DFT results

Calculations on Ti7SiN8 (Fm-3m) (at 300 K) with DFT (r2SCAN) (remark: metallic, and in good metals electrons carry most of the heat; the lattice part leaves out scattering by electrons, so may be too high) yield an electronic heat conductivity λe at 300 K by the Wiedemann–Franz–Lorenz law of 21 W m-1 K-1, a κL of 18 W m-1 K-1, an isotopically pure lattice thermal conductivity of 19 W m-1 K-1, a phonon thermal conductivity κph in grains of size 100 nm of 8.8 W m-1 K-1, a phonon thermal diffusivity Dph of 5.6 mm²/s, a volumetric specific heat at constant volume of 3.27 MJ/(m³ K) and a Cv-weighted anharmonic phonon linewidth as % of frequency of 2.5. Calculations on β-ZrSi (at 300 K) with DFT (r2SCAN) (remark: metallic, and in good metals electrons carry most of the heat; the lattice part leaves out scattering by electrons, so may be too high) yield an electronic heat conductivity λe at 300 K by the Wiedemann–Franz–Lorenz law of 55 W m-1 K-1, a κL of 35 W m-1 K-1, an isotopically pure lattice thermal conductivity of 39 W m-1 K-1, a phonon thermal conductivity κph in grains of size 100 nm of 16 W m-1 K-1, a phonon thermal diffusivity Dph of 17 mm²/s, a volumetric specific heat at constant volume of 2.06 MJ/(m³ K) and a Cv-weighted anharmonic phonon linewidth as % of frequency of 0.31. Measurements on ZrSi (phase not stated) find a thermal conductivity of 15.6 W/(m K) (293 K). With DFT (r2SCAN), we obtain for Ti₃AlC₄ (Pm3̄m, #221) (at 300 K) (remark: metallic, and in good metals electrons carry most of the heat; the lattice part leaves out scattering by electrons, so may be too high) an electronic heat conductivity λe at 300 K by the Wiedemann–Franz–Lorenz law of 43 W m-1 K-1, a κL of 26 W m-1 K-1, an isotopically pure lattice thermal conductivity of 27 W m-1 K-1, a phonon thermal conductivity κph in grains of size 100 nm of 16 W m-1 K-1, a phonon thermal diffusivity Dph of 9.0 mm²/s, a volumetric specific heat at constant volume of 2.93 MJ/(m³ K) and a Cv-weighted anharmonic phonon linewidth as % of frequency of 0.78. Calculations on Nb₃Si₂ (P4/mbm, #127) (at 300 K) with DFT (r2SCAN) (remark: metallic, and in good metals electrons carry most of the heat; the lattice part leaves out scattering by electrons, so may be too high) yield an electronic heat conductivity λe at 300 K by the Wiedemann–Franz–Lorenz law of 16 W m-1 K-1, a κL of 20 W m-1 K-1, an isotopically pure lattice thermal conductivity of 21 W m-1 K-1, a phonon thermal conductivity κph in grains of size 100 nm of 11 W m-1 K-1, a phonon thermal diffusivity Dph of 9.0 mm²/s, a volumetric specific heat at constant volume of 2.28 MJ/(m³ K) and a Cv-weighted anharmonic phonon linewidth as % of frequency of 0.41. Calculations on AlB2-type TiB₂ (at 300 K) with DFT (r2SCAN) (remark: metallic, and in good metals electrons carry most of the heat; the lattice part leaves out scattering by electrons, so may be too high) yield an electronic heat conductivity λe at 300 K by the Wiedemann–Franz–Lorenz law of 110 W m-1 K-1, an a-axis lattice thermal conductivity of 150 W m-1 K-1, a lattice thermal conductivity along [010] of 150 W m-1 K-1 and a lattice thermal conductivity along the c axis of 120 W m-1 K-1. In the lab, TiB2 (P6/mmm) shows a thermal conductivity of 64.4 W/(m K) (AlB2 type). With DFT (r2SCAN), we obtain for Zr₂S (Pnnm, #58) (at 300 K) (remark: metallic, and in good metals electrons carry most of the heat; the lattice part leaves out scattering by electrons, so may be too high) an electronic contribution to the thermal conductivity (WF law, PBEsol, 300 K) of 6.1 W m-1 K-1, an a-axis κph within one 100 nm crystallite of 3.1 W m-1 K-1, a b-axis lattice thermal conductivity of a single 100 nm grain of 2.8 W m-1 K-1 and a lattice thermal conductivity κL of an individual 100 nm crystallite along the c axis of 7.6 W m-1 K-1. Calculations on Fe3C-type Pt₃Si (at 300 K) with DFT (r2SCAN) (remark: metallic, and in good metals electrons carry most of the heat; the lattice part leaves out scattering by electrons, so may be too high) yield an electronic heat conductivity λe at 300 K by the Wiedemann–Franz–Lorenz law of 20 W m-1 K-1, an a-axis lattice thermal conductivity of 1.1 W m-1 K-1, a lattice thermal conductivity along [010] of 1.2 W m-1 K-1 and a lattice thermal conductivity along the c axis of 0.87 W m-1 K-1. Calculations on Cu₂Al₃ (P3̄m1, #164) (at 300 K) with DFT (r2SCAN) (remark: metallic, and in good metals electrons carry most of the heat; the lattice part leaves out scattering by electrons, so may be too high) yield an electronic heat conductivity λe at 300 K by the Wiedemann–Franz–Lorenz law of 110 W m-1 K-1, a κL of 7.2 W m-1 K-1, an isotopically pure lattice thermal conductivity of 7.2 W m-1 K-1, a phonon thermal conductivity κph in grains of size 100 nm of 5.1 W m-1 K-1, a phonon thermal diffusivity Dph of 2.8 mm²/s, a volumetric specific heat at constant volume of 2.57 MJ/(m³ K) and a Cv-weighted anharmonic phonon linewidth as % of frequency of 2.2. Calculations on NiPd3Si4 (P21/m) (at 300 K) with DFT (r2SCAN) (remark: metallic, and in good metals electrons carry most of the heat; the lattice part leaves out scattering by electrons, so may be too high) yield an electronic heat conductivity λe at 300 K by the Wiedemann–Franz–Lorenz law of 44 W m-1 K-1, a κL of 4.8 W m-1 K-1, an isotopically pure lattice thermal conductivity of 4.9 W m-1 K-1, a phonon thermal conductivity κph in grains of size 100 nm of 3.2 W m-1 K-1, a phonon thermal diffusivity Dph of 1.8 mm²/s, a volumetric specific heat at constant volume of 2.65 MJ/(m³ K) and a Cv-weighted anharmonic phonon linewidth as % of frequency of 1.7. With DFT (r2SCAN), we obtain for Cu3Au-type Ni₃Sn (at 300 K) (remark: metallic, and in good metals electrons carry most of the heat; the lattice part leaves out scattering by electrons, so may be too high) an electronic heat conductivity λe at 300 K by the Wiedemann–Franz–Lorenz law of 20 W m-1 K-1, a κL of 11 W m-1 K-1, an isotopically pure lattice thermal conductivity of 12 W m-1 K-1, a phonon thermal conductivity κph in grains of size 100 nm of 8.4 W m-1 K-1, a phonon thermal diffusivity Dph of 3.5 mm²/s, a volumetric specific heat at constant volume of 3.10 MJ/(m³ K) and a Cv-weighted anharmonic phonon linewidth as % of frequency of 1.1. Calculations on tetragonal Nb₃Si (at 300 K) with DFT (r2SCAN) (remark: metallic, and in good metals electrons carry most of the heat; the lattice part leaves out scattering by electrons, so may be too high) yield an electronic contribution to the thermal conductivity (WF law, PBEsol, 300 K) of 6.6 W m-1 K-1, an a-axis lattice thermal conductivity of 10 W m-1 K-1, a lattice thermal conductivity along [010] of 10 W m-1 K-1 and a lattice thermal conductivity along the c axis of 11 W m-1 K-1. With DFT (r2SCAN), we obtain for V₂B₃ (Cmcm, #63) (at 300 K) (remark: metallic, and in good metals electrons carry most of the heat; the lattice part leaves out scattering by electrons, so may be too high) an electronic heat conductivity λe at 300 K by the Wiedemann–Franz–Lorenz law of 56 W m-1 K-1, an a-axis lattice thermal conductivity of 100 W m-1 K-1, a lattice thermal conductivity along [010] of 72 W m-1 K-1 and a lattice thermal conductivity along the c axis of 120 W m-1 K-1.